Simulation summary

With r2SCAN meta-GGA, we obtain for Cs2PtF4Cl2 [I4/mmm] (+1% uniaxial strain along [001]) (remark: without LO-TO splitting) a top zone-centre optical mode of 561 1/cm.

With HSE06 hybrid DFT, we obtain for cubic K₂YO₆I [Fm-3m] (+3% biaxial strain in the (001) plane) (remark: without LO-TO splitting) a top zone-centre optical mode of 783 1/cm.

With DFT (PBEsol), we obtain for rhombohedral ordered In₀.₄Al₀.₆N [R3m] (+1% biaxial strain in the (0001) plane) (remark: without LO-TO splitting) a top zone-centre optical mode of 811 1/cm.

With DFT (PBEsol), we obtain for tetragonal Ag₂InGaSe₄ [I-42m] (remark: without LO-TO splitting) a top zone-centre optical mode of 244 1/cm.

With AM05, we obtain for L12 TiPd3 [Pm-3m] (+3% uniaxial strain along [111]) (remark: without LO-TO splitting) a top zone-centre optical mode of 229 1/cm.

With DFT (PBEsol), we obtain for trigonal Pd₂Tl₃ [P-3m1] (-0.8% biaxial strain in the (10-10) plane) (remark: without LO-TO splitting) a top zone-centre optical mode of 159 1/cm.

With r2SCAN meta-GGA, we obtain for tetragonal CuHg₂AlS₄ [I-42m] (remark: without LO-TO splitting) a top zone-centre optical mode of 412 1/cm.

With r2SCAN meta-GGA, we obtain for tetragonal Zr₂CuZn [P4/mmm] (remark: without LO-TO splitting) a top zone-centre optical mode of 187 1/cm.